Simulation summary

crystal & symmetry & system & functional & remark & result \\
\hline
thenardite-type Cd$_{2}$SiO$_{4}$ & - & - & r2SCAN & - & G 45 GPa; modulus of elasticity 122 GPa \\
Rb$_{8}$PtTe$_{3}$ & Pm-3m, #221 & - & HSE06+D3 & - & theoretical minimum vertical gap between the valence and conduction bands 3.02 eV; theoretical band gap with SOC 2.56 eV; density 3.84 g cm⁻³; ΔE vs. competing phases 71 meV per atom \\
LaYO$_{2}$(CN$_{2}$) & P2$_{1}$/m, #11 & - & r²SCAN+rVV10 & - & density 4.72 g cm⁻³; ΔE vs. competing phases 11 meV per atom; cohesive energy (E$_{coh}$) 6.89 eV per atom \\
PbSiC$_{2}$ (11-20) surface & P3m1, #156 & - & r2SCAN & - & specific surface energy 1.05 J/m2 \\
CaLu2Te4 & R-3m & - & HSE06 & - & theoretical minimum vertical gap between the valence and conduction bands 2.55 eV \\
perovskite ScVO$_{3}$ & - & - & HSE06 & - & theoretical band-gap energy 2.69 eV \\
HfB$_{2}$O$_{5}$ & P2$_{1}$/c, #14 & Ar$_{i}$ defect & the study of a defect (r²SCAN, against HSE06's band edges) & - & formation energy of the defect with the Fermi level at mid-gap, under growth conditions that favour it 6.77 eV; ΔE$_{f}$ of the interstitial (E$_{F}$ at mid-gap, μ of the pure element) 6.77 eV \\
Ir2Si & P2/m & - & r2SCAN & - & G 129 GPa; modulus of elasticity 338 GPa \\
Cs2Rb2(BF4)2Te & R-3m & - & r2SCAN & - & density 2.94 g cm⁻³; ΔE vs. competing phases 55 meV per atom; cohesive energy (E$_{coh}$) 4.44 eV per atom \\
Th$_{3}$Ni$_{3}$Sb$_{4}$ & P-4m2, #115 & - & HSE06 & - & theoretical band-gap energy 0.00 eV \\
ordered ScSe$_{0.5}$S$_{0.5}$ & R-3m, #166 & - & r2SCAN & - & G 51 GPa; modulus of elasticity 130 GPa \\
Cu$_{3}$B$_{2}$O$_{6}$ & Cmmm, #65 & - & r²SCAN+U+rVV10 & - & G 44 GPa; modulus of elasticity 122 GPa \\
Cu$_{24}$Al$_{7}$Sn & Imm2, #44 & - & r2SCAN & - & theoretical band-gap energy 0.00 eV \\
GdYBi$_{22}$Cu$_{8}$O$_{48}$ & P1, #1 & - & r²SCAN+U & - & volume 14.7 Å³/atom \\
MnPd12Au8In3 & P3m1 & - & r2SCAN & the magnetic order is undecided & largest atom-resolved magnetic moment 4.27 μ_B; saturation magnetic polarisation J$_{s}$ 0.14 T; abs((N_↑ − N_↓)/(N_↑ + N_↓)) at E$_{F}$ 5 %; energy gain of the FM state over the most stable alternative spin configuration 3 meV per magnetic atom \\
HgV$_{2}$TeO$_{8}$ & P2$_{1}$/c, #14 & - & r2SCAN & - & volume 15.6 Å³/atom \\